Simulation summary

Q: What does LDA (VWN) give for hexagonal RbFeI3 (No. 194) (spins up-up-down-down)?
A: The total magnetic moment per atom is 0.00 μB/atom.

Task: estimate the hybrid DFT (HSE06) result for orthorhombic RbNaMnF5 (No. 47).
Answer: total magnetic moment per atom 0.50 μB/atom

Task: estimate the PBEsol+SOC result for monoclinic Mn2VS4 (No. 12).
Answer: total magnetic moment per atom 0.74 μB/atom

Q: What does DFT (r2SCAN) give for cubic TaNi7 (No. 225) (-1.5% uniaxial strain along [110]) (remark: doubtful)?
A: The total magnetic moment per atom is 0.29 μB/atom.

Q: What does hybrid DFT (HSE06) give for PrTeCl (P4/nmm)?
A: The total magnetic moment per atom is 0.67 μB/atom.

Q: What does r2SCAN+D3(BJ) give for monoclinic Hf2VS2Se4 (No. 8) (+2% biaxial strain in the (001) plane, other dimensions held)?
A: The total magnetic moment per atom is 0.12 μB/atom.

Q: What does DFT (LDA) give for WCo3 (Pm-3n)?
A: The total magnetic moment per atom is 0.63 μB/atom.

Task: estimate the DFT-PBEsol result for pyrochlore Gd2Sn2O7 (+3.6% shear strain between [110] and [001]).
Answer: total magnetic moment per atom 1.27 μB/atom